Calculated properties

At the PET-OMat-S (machine-learned potential) level, rhombohedral ordered Cd0.2Hg0.2Zn0.6S (R3m, rhombohedral) shows a mean atomic volume of 22.6 Å3/atom.

According to PBEsol, orthorhombic InScYN3 (Cmmm, orthorhombic) has a mean atomic volume of 12.8 Å3/atom.

According to PET-OMAD-S (machine-learned potential), BAlSb2 (R3m) has a c44 of 33.26 GPa, a Poisson's ratio from the Hill-averaged bulk and shear moduli of 0.265, an empirically predicted hardness HV of 5.486 GPa, a longitudinal sound velocity vl (polycrystalline) of 4.747 km s⁻¹, a polycrystalline transverse sound velocity of 2.683 km s⁻¹ and a Debye characteristic temperature from elastic data of 311.8 K.

According to PET-OMat-S (machine-learned potential), FeCo2Ni3 (C2/m) (at 10 GPa) has a mean atomic volume of 10.3 Å3/atom.

According to rev-vdW-DF2, NaBiSe2 (Fd-3m) (remark: doubtful) has a reciprocal of the direction-averaged inverse hole effective mass of 1.091 mₑ.

According to PBEsol, cubic CdSe (cadmium selenide) (Fm-3m, cubic) has a bulk modulus of 72 GPa. Measurements on it find a bulk modulus of 74 GPa (6-coordinate, high-pressure phase).

At the LDA level, Pb2AlTaO6 (P4/mmm) shows a reciprocal of the direction-averaged inverse hole effective mass of 0.443 mₑ.

At the PBEsol level, monoclinic TaSi2C3 (Cm, monoclinic) shows a mean atomic volume of 12.1 Å3/atom.